Computed values

Si(100)-(2×1), with one H on each dimer atom versus methylated amorphous SiO2 (a model of SiOCH), with 2.8 Si-CH3 and 1.4 OH per nm², initial uptake of Si2Cl6 after the inhibitor (dimethylamino)trimethylsilane (100 Pa; a full layer wherever it stays), precursor at 10 Pa; transition-state theory on optB88-vdW//r²SCAN+rVV10 (no better than guessing on published processes) (remark: r2SCAN+rVV10 missed its lab check on sticking probabilities; first steps on ideal surfaces, not a film's selectivity; one patch of a glass that a learned potential made; the limits are for a further step that takes 1 s or no time; the slab may have a lower form; this approach missed its lab check on selectivity; uptake on SiOCH may be too low); lower limit of the log10 uptake rate ratio (H-terminated Si/SiOCH) at 250 °C -3.3; lower limit of the log10 uptake rate ratio (H-terminated Si/SiOCH) at 400 °C -2.3; lower limit of the log10 uptake rate ratio (H-terminated Si/SiOCH) at 550 °C -1.7; upper limit of the log10 uptake rate ratio, H-terminated Si vs. SiOCH, at 250 °C 0.0; upper limit of the log10 uptake rate ratio, H-terminated Si vs. SiOCH, at 400 °C 0.2; upper limit of the log10 uptake rate ratio, H-terminated Si vs. SiOCH, at 550 °C 0.4